Calculated properties

## LiBa4CuO4(CO3)2 (space group I-42m), electrons
HSE06 + SOC results
Seebeck coefficient at 900 K and a carrier concentration of 1e+18 cm⁻³: -713 μV/K
Seebeck coefficient at 900 K and a carrier concentration of 1e+19 cm⁻³: -515 μV/K
Seebeck coefficient at 900 K and a carrier concentration of 1e+20 cm⁻³: -316 μV/K
Seebeck coefficient at 900 K and a carrier concentration of 1e+21 cm⁻³: -120 μV/K

## Y4Al4O11 (space group P1)
DFT (r2SCAN) results
remark: signs depend on the cell's orientation
31 component of the linear electro-optic tensor r: -0.33 pm/V
22 component of the linear electro-optic tensor r: -0.27 pm/V
43 component of the linear electro-optic tensor r: 0.24 pm/V
12 component of the linear electro-optic tensor r: -0.20 pm/V
21 component of the linear electro-optic tensor r: 0.20 pm/V
62 component of the linear electro-optic tensor r: 0.07 pm/V

## DyBi2O4I (space group P4/mmm), electrons
r²SCAN + SOC results
maximum PF/τ at 300 K: 2.3 ×10¹⁰ W/(m K² s)
maximum PF/τ at 600 K: 5.9 ×10¹⁰ W/(m K² s)
maximum PF/τ at 900 K: 9.6 ×10¹⁰ W/(m K² s)

## trigonal CdZnSeS (space group P3m1)
DFT (r2SCAN) results
E_f: -0.79 eV/atom

## tetragonal AgSiBO4 (space group I-4), 600 K
DFT (r2SCAN) results
phonon thermal conductivity (κ_ph): 4.1 W/m·K
isotope-pure lattice thermal conductivity (LTC): 4.1 W/m·K
κ_L at 100 nm grain size: 3.5 W/m·K
phononic thermal diffusivity: 1.3 mm²/s
heat capacity at constant volume (C_v): 3.14 MJ/(m³ K)
heat-capacity-weighted anharmonic linewidth-to-frequency ratio in percent: 3.8

## monoclinic Gd2MoO6, 600 K
DFT (r2SCAN) results
50% quantile of the κ_L-weighted phonon frequency distribution: 52 cm⁻¹
90% quantile of the κ_L-weighted phonon frequency distribution: 291 cm⁻¹

## Ba4AlSbO8 (space group Cmmm)
DFT (r2SCAN) results
one-dimensional r.m.s. amplitude of vibration of barium atoms at 298 K: 0.078 angstrom
one-dimensional r.m.s. amplitude of vibration of aluminum atoms at 298 K: 0.078 angstrom
one-dimensional r.m.s. amplitude of vibration of antimony atoms at 298 K: 0.058 angstrom
one-dimensional r.m.s. amplitude of vibration of oxygen atoms at 298 K: 0.085 angstrom

## ScAlN2 (space group Pmc21), Sc 2p3/2 core level
hybrid DFT (HSE06) results
core-level binding energy referenced to the VBM: 397.30 eV

## BaGd2Sc2O7 (space group P42/mnm)
DFT (r2SCAN) results
remark: without LO-TO splitting
highest phonon wavenumber at q = 0 (without LO–TO splitting): 716 cm⁻¹

## alpha-BeSO4, electron transport
HSE06 + SOC results
Seebeck coefficient at 600 K and a carrier concentration of 1e+18 cm⁻³: -514 μV/K
Seebeck coefficient at 600 K and a carrier concentration of 1e+19 cm⁻³: -318 μV/K
Seebeck coefficient at 600 K and a carrier concentration of 1e+20 cm⁻³: -139 μV/K

## AgIn5O8 (space group F-43m), at 600 K
DFT (r2SCAN) results
50% quantile of the κ_L-weighted phonon frequency distribution: 80 cm⁻¹
90% quantile of the κ_L-weighted phonon frequency distribution: 259 cm⁻¹

## rhombohedral SrUO4, electron transport
HSE06 + SOC results
remark: The electrons are so heavy that they may hop rather than move in bands, which the calculation assumes
maximum PF/τ at 300 K: 19 ×10¹⁰ W/(m K² s)
maximum PF/τ at 600 K: 19 ×10¹⁰ W/(m K² s)
maximum PF/τ at 900 K: 16 ×10¹⁰ W/(m K² s)

## orthorhombic RbH2PO2 (space group Pnma), positive charge carriers (holes)
r²SCAN + SOC results
remark: The holes are so heavy that they may hop rather than move in bands, which the calculation assumes
Seebeck coefficient at 900 K and a carrier concentration of 1e+18 cm⁻³: 822 μV/K
Seebeck coefficient at 900 K and a carrier concentration of 1e+19 cm⁻³: 624 μV/K
Seebeck coefficient at 900 K and a carrier concentration of 1e+20 cm⁻³: 425 μV/K
Seebeck coefficient at 900 K and a carrier concentration of 1e+21 cm⁻³: 223 μV/K

## cubic ordered Ge0.125Si0.875 (space group P-43m)
HSE06 + SOC results
600 K thermoelectric power (TEP) without doping: 182 μV/K
900 K thermoelectric power (TEP) without doping: 141 μV/K

## monoclinic InSeF (space group C2/m), positive charge carriers (holes)
r²SCAN + SOC results
Seebeck coefficient at 300 K and a carrier concentration of 1e+18 cm⁻³: 572 μV/K
Seebeck coefficient at 300 K and a carrier concentration of 1e+19 cm⁻³: 375 μV/K
Seebeck coefficient at 300 K and a carrier concentration of 1e+20 cm⁻³: 190 μV/K
Seebeck coefficient at 300 K and a carrier concentration of 1e+21 cm⁻³: 52 μV/K

## rhombohedral ZnMnO3 (space group R-3)
r²SCAN+U results
one-dimensional r.m.s. amplitude of vibration of zinc atoms at 298 K: 0.077 angstrom
one-dimensional r.m.s. amplitude of vibration of manganese atoms at 298 K: 0.057 angstrom
one-dimensional r.m.s. amplitude of vibration of oxygen atoms at 298 K: 0.072 angstrom